First-principles data

| formula | space group | system | method | remark | result |
|---|---|---|---|---|---|
| CHfN2Zr2 | P-3m1 | - | PBEsol | - | softest optical mode frequency at q = 0 (negative if unstable) 116.0 cm^-1 |
| B20 RuGe | P213 | - | PBE | - | volume 14.6 Å3/atom |
| (0 1 0) C3Ta2V surface | Immm | 6.5 Å thick film | PBEsol | - | work function φ 3.74 eV |
| OP2Si2 | Cmc2_1 | neutral copper at an interstitial site, 30-atom supercell, referenced to the pure elements | PBE | - | formation enthalpy 1.23 eV |
| HfO4Si | I4_1md | - | rev-vdW-DF2 | doubtful: it includes the strain energy of another functional's geometry | energy relative to the composition-weighted average of SiO2 and HfO2 in their P42/mnm forms 162.0 meV/atom |
| (11-20) CHfNNb surface | R3m | 9.5 Å thick film | PBE | doubtful: it includes the strain energy of another functional's geometry | E_surf 2.84 J/m^2 |
| Mg2SSe | P-4m2 | neutral Mg vacancy, 32-atom cell, from the pure elements | LDA | doubtful: it includes the strain energy of another functional's geometry | formation enthalpy 5.90 eV |
| MoNbS4 | P-6m2 | tantalum at the niobium position, biaxial ε_∥ = +3% on (0001), doping level 1/4 | PBE+D3(BJ) | - | substitution energy E_sub -0.06 eV |
| (1 1 0) rock salt NSc surface | Fm-3m | 6.3 Å thick film | LDA | - | VBM depth below vacuum 3.76 eV |
| CN2Nb2Ta | Immm | - | PBE | - | volume 11.0 Å3/atom |
| CaMnO3 | Pnma | (100) surface, 7.9 Å film | LDA | not the ground state | conduction band minimum below the vacuum level 5.47 eV |
| (11-20) ordered Ta0.5Nb0.5N surface | P-6m2 | 8.8 Å thick film | vdW-DF-cx | - | work function φ 3.96 eV |
| zinc-blende BP | F-43m | (110) surface, 8.0 Å film | r2SCAN+D4 | - | E_surf 2.33 J/m^2 |
| BrMoTe4 | P-1 | phosphorus at the tellurium position (site 1 of 4), substituted fraction x = 1/16 | LDA | - | calculated maximum gap around the Fermi energy 0.679 eV; calculated energy separation between the highest filled and lowest empty states 0.000 eV |
| (11-20) CoCuSn2 surface | P-3m1 | 7.9 Å thick film | MACE-MPA-0 (machine-learned potential) | - | E_surf 1.00 J/m^2 |
| PtIrGeSi | Pmn21 | (100) surface, 7.2 Å film | PBE | - | calculated band gap 0.00 eV |